Zn3CdS4 (P-43m); DFT-PBEsol; mixing enthalpy with respect to F4̄3m CdS and F4̄3m ZnS 14.85 meV/atom